PBEsol on HSE06 geometries gives substitutional phosphorus on the silicon site neighboring an oxygen vacancy defect in zircon (ZrSiO$_{4}$) (charge 0, spin 1/2, about Cs symmetry, nucleus: O with 1 P at 1.63 Å and 2 Zr at 2.16 to 2.25 Å, 4.31 Å from the atom with the most spin, mean of 2 alike) an isotropic hyperfine parameter a for ¹⁷O of -29.2 MHz, a ¹⁷O anisotropic hfi parameter (A∥ − a)/2 of -2.97 MHz, a nuclear quadrupole coupling constant of ¹⁷O of -4.38 MHz and an atomic spin population (Voronoi partitioning) of 0.022 electrons.
HISS predicts that substitutional cadmium on the gallium site neighboring a gallium vacancy defect in GaN (gallium nitride) (spin-polarized, total moment 3 μB at charge state -1 and 2 μB at charge state -2) (remark: the spin is unsure; the pair isn't bound at some charges; such values missed their lab check) has a Franck–Condon shift d$_{FC}$ in charge state -1, from the geometry of charge state -2 of 0.69 eV, a mean number of phonons emitted (Huang–Rhys factor) on relaxing in charge state -1 from the charge -2 geometry of 16, an effective vibrational energy ħΩ of the charge -1 state along the -1/-2 configuration coordinate of 37 meV, a Franck–Condon shift d$_{FC}$ in charge state -2, from the geometry of charge state -1 of 0.73 eV, a mean number of phonons emitted (Huang–Rhys factor) on relaxing in charge state -2 from the charge -1 geometry of 16 and an effective vibrational energy ħΩ of the charge -2 state along the -1/-2 configuration coordinate of 39 meV.
r²SCAN predicts that interstitial Zr in zinc-blende InP [F-43m] (in the lowest form on its migration path) (remark: this method missed its lab check) has an Ω$_{rel}$ for q = +4 with E$_{F}$ at the valence-band maximum of 38.7 Å³ and a charge-state +4 relaxation volume, Fermi level pinned to the conduction band edge of 93.5 Å³.
rev-vdW-DF2 predicts that decomposition of adsorbed CCHCHCHCCHCHC to adsorbed CHCHCCHCHCHC and adsorbed atomic carbon on the Pt(111) surface has a breaking C–C bond length in the transition state of 2.16 Å, a magnitude of the imaginary frequency at the transition state in the rigid-slab approximation of 215 cm^-1, a net Bader charge on the adsorbate in the activated complex of -0.44 e and a zero-point vibrational energy correction to the forward reaction barrier of -0.05 eV.
harmonic transition-state theory on optB88-vdW//rev-vdW-DF2 gives the reaction Ir(CH2CHCH2)3* → Ir(CH2CHCH2)2(CH2CCH2)* + H* on Ir(111) precovered with 3.7 NH per nm² (1.61 nm² cell) (remark: the same calculation in rev-vdW-DF2 missed its lab check on clean surfaces' barriers; counts from the reactant's rearranged layer; the top may be too high, as its layer is in a higher form than the reactant's; the search may have missed a lower arrangement of the layer; the barrier may be too low, as DFT didn't follow the whole path; any barrier to entering the layer is left out; may be too fast, as any rise to the separated fragments isn't counted) a log10 of the reactive uptake coefficient at 300 °C, excluding site blocking by the layer of -1.0.
ωB97M-V/SMD//B3LYP-D4 predicts that Ge–O bond cleavage in Ge(OH)F$_{2}$-OSiH$_{3}$ (a cluster model of SiGe oxide) by aqueous HF$_{2}$⁻ (3 additional explicit water molecules, 1 M etchant, associative pathway, not the lowest path found) (remark: this method missed its lab check; rough, as a constrained structure stands in for a saddle) has a ΔG‡(25 °C, largest rise from reactants or any earlier minimum) of 38.7 kJ/mol.
HISS gives C on Si's site next to a vacancy of N in beta-Si3N4 [P63/m] (on the N site with 3 Si neighbours at a mean 1.73 Å, net spin 1 μB at charge 0 and 0 μB at charge -1, in a metastable form at charge -1) a mass-weighted displacement ΔQ between charge states 0 and -1 of 1.73 amu^½ Å and a largest atomic displacement between the 0 and -1 charge states of 0.32 Å.
RPBE on r2SCAN geometries predicts that dissolved Ga in Nb2N [P-31m] (rich limits set by the pure elements or spontaneous vacancies, ignoring other compounds) (remark: the same calculation in r2SCAN missed its lab check) has a Q (V_Nb mechanism, equilibrium, Nb-rich, from the most stable site) of 5.27 eV and an equilibrium E$_{a}$ for Nb-vacancy-assisted diffusion from the ground-state site, N-rich of 4.05 eV.
G0W0@ωB97X-D3(BJ)//ωB97X-D3(BJ) gives gaseous Zr(NCO)(OMe)3 (name: (isocyanato)trimethoxozirconium) (remark: not checked against measurements) an IE of occupied level 7, numbered from the top with degenerate levels merged of 15.5 eV, an IE of occupied level 8, numbered from the top with degenerate levels merged of 15.6 eV, an IE of occupied level 9, numbered from the top with degenerate levels merged of 15.7 eV, an IE of occupied level 10, numbered from the top with degenerate levels merged of 16.8 eV, an IE of occupied level 11, numbered from the top with degenerate levels merged of 22.1 eV and an IE of occupied level 12, numbered from the top with degenerate levels merged of 27.6 eV.
RPBE//rev-vdW-DF2 predicts that the reaction Rh(C2H4)2(acac)* → Rh(C2H4)(acac)* + C2H4* on Rh(111) precovered with 15.9 Zn per nm² (1.57 nm² cell, acac: acetylacetonate) has a transition-state energy referenced to the vapor-phase reactant of 1.73 eV.
harmonic transition-state theory on RPBE//rev-vdW-DF2 predicts that the dissociation of adsorbed SiCl$_{2}$F$_{2}$ into adsorbed SiClF$_{2}$ and Cl on Ni/Si-terminated NiSi(010) (b < a < c setting) (remark: the reactant is unbound in this method, so this means little) has a log10(k$_{f}$/s⁻¹) at 200 °C of 4.8, a log10(k$_{f}$/s⁻¹) at 300 °C of 6.1 and a log10(k$_{f}$/s⁻¹) at 400 °C of 7.0.
harmonic transition-state theory on optB88-vdW//rev-vdW-DF2 predicts that the reaction Ni(CH2CHCH2)(Cp)* → Ni(CH2CHCH2)* + (Cp)* on Ni-terminated δ-Ni2Si(100) (axes b < a < c) precovered with 7.6 H per nm² (supercell area of 1.05 nm²) (remark: the same calculation in rev-vdW-DF2 missed its lab check on clean surfaces' barriers; the layer rearranges into a higher form than its reference, and a lower one may exist; may be too fast, as any rise to the separated fragments isn't counted) has a log10 of the reactive uptake coefficient at 300 °C, excluding site blocking by the layer of 0.0.
HSE predicts that an O atom (bonded to 1 C at 1.24 Å and 1 Zn at 1.97 Å with an angle of 144°; bonded to the added C; 4.6 Å into the amorphous InGaZnO4 from the interface) at C on O's site with added F (charge +5; 4.4 Å into the amorphous InGaZnO4 from the interface) in a stack of bilayer model 2 of a-SiO$_{2}$ on top of a-InGaZnO$_{4}$ (remark: one small model of the interface; includes a wider rearrangement of the stack; an unsure alignment; atoms move off their sites) has an IAO-derived net atomic charge q(O) in the ground state of -0.59 e.
G0W0@ωB97X-D3(BJ)//ωB97X-D3(BJ) gives gaseous GeH3Et (name: ethylgermane) an IE of occupied level 1, numbered from the top with degenerate levels merged of 10.8 eV, an IE of occupied level 2, numbered from the top with degenerate levels merged of 12.0 eV, an IE of occupied level 3, numbered from the top with degenerate levels merged of 13.0 eV, an IE of occupied level 4, numbered from the top with degenerate levels merged of 13.4 eV, an IE of occupied level 5, numbered from the top with degenerate levels merged of 14.8 eV and an IE of occupied level 6, numbered from the top with degenerate levels merged of 15.6 eV.
GGA-PBEsol gives the band of the torsion of CH3 bonded to three Mo (one mode per cell) at the reacting site after the step GaMe3 → GaMe2* + Me* on bare Mo(110) (1.1 nm² cell) (remark: such values missed their lab check in r2SCAN+rVV10; the product may have lower forms) a harmonic frequency of 466 cm^-1.
HISS predicts that substitutional iron on the lanthanum site in hexagonal lanthanum oxide (spin magnetic moments of 6 and 7 μB in charge states +3 and +2, respectively, metastable in charge state +3) (remark: the same atoms are lower as another defect; may be a broken-symmetry spin state; the host itself traps this carrier about as well; this method missed its lab check) has a charge-state transition level (3+/2+) referenced to the VBM of 0.99 eV and a charge-state transition level (3+/2+) under the CBM of 4.90 eV.